| Compound | Space group | System | lab value | Method | Result |
|---|---|---|---|---|---|
| AgLaPd₂Al₂ | P3̄m1, No. 164 | - | - | DFT (r2SCAN) | density of states within about 0.4 eV of the Fermi level 0.535 states/eV per atom |
| TaZrInAl | P4mm, No. 99 | - | - | DFT (r2SCAN) | density of states within about 0.4 eV of the Fermi level 0.470 states/eV per atom |
| PdTeSe | P3̄m1, No. 164 | superlattice, 4/4 stacking | - | r2SCAN+D3(BJ)+SOC | density of states within about 0.4 eV of the Fermi level 0.423 states/eV per atom |
| rock-salt InAs | Fm-3m | - | InAs (F-43m): shear modulus = 30.5 GPa (isotropic average), Young's modulus = 74 GPa | DFT (r2SCAN) | density of states within about 0.4 eV of the Fermi level 0.496 states/eV per atom; shear modulus (Hill average) 32.90 GPa; Young's modulus (Hill average) 85.66 GPa; elastic constant C11 148.6 GPa; elastic constant C12 33.65 GPa; elastic constant C44 22.24 GPa |
| Ca₂PdIrIn | Pmmn, No. 59 | superlattice, 2/2 stacking | - | DFT (r2SCAN) | density of states within about 0.4 eV of the Fermi level 0.437 states/eV per atom |
| Al₂Ga₂N₂PAs | Amm2, No. 38 | superlattice, 1/1 stacking | - | MS1 | density of states within about 0.4 eV of the Fermi level 0.072 states/eV per atom |
| ordered IrSn₀.₅Ge₀.₅ | Pmma, No. 51 | superlattice, 1/1 stacking | - | DFT (PBEsol) | density of states within about 0.4 eV of the Fermi level 0.390 states/eV per atom |
| MgLaCu2 | P63/mmc | - | - | DFT (r2SCAN) | density of states within about 0.4 eV of the Fermi level 0.669 states/eV per atom |
| aluminum diboride | P6/mmm, No. 191 | - | - | HSE12s | density of states within about 0.4 eV of the Fermi level 0.108 states/eV per atom |
| BaCa₂Mg | P4mm, No. 99 | - | - | DFT (r2SCAN) | density of states within about 0.4 eV of the Fermi level 1.052 states/eV per atom; shear modulus (Hill average) 6.93 GPa; Young's modulus (Hill average) 18.23 GPa; elastic constant C11 23.71 GPa; elastic constant C12 10.30 GPa; elastic constant C13 15.75 GPa |
| SrRhO | P4₂/mmc, No. 131 | - | - | DFT (PBEsol) | density of states within about 0.4 eV of the Fermi level 0.645 states/eV per atom |
| ZrSnS₂Se₂ | Cm, No. 8 | - | - | vdW-DF2 | density of states within about 0.4 eV of the Fermi level 0.243 states/eV per atom |
| CrB-type YGe | - | - | - | mBEEF | density of states within about 0.4 eV of the Fermi level 0.487 states/eV per atom |
| Mo₂W₂Ir₂PtAg | Pmm2, No. 25 | superlattice, 1/1 stacking | - | DFT (r2SCAN) | density of states within about 0.4 eV of the Fermi level 0.539 states/eV per atom |
| IrAl₅ | P4/mmm, No. 123 | - | - | v2-sregTM | density of states within about 0.4 eV of the Fermi level 0.336 states/eV per atom |
| L21 TiCo₂Si | - | - | - | v2-sregTM | density of states within about 0.4 eV of the Fermi level 0.254 states/eV per atom; spin polarisation near the Fermi level 91.50 %; largest spin moment on one atom 1.047 μB |